Calculated properties

TASK gives C on Si's site near the interface of nitrided SiO2 on the polar faces of 4H-SiC (0.7 Å into the 4H-SiC from interface 1, the Si face, (0001), of 4H-SiC against nitrided SiO2) (remark: one site in one model; one charge is only metastable; the same calculation in HSE06 missed its lab check) an ε(+2/+1) − E_VBM, 4H-SiC of -0.61 eV.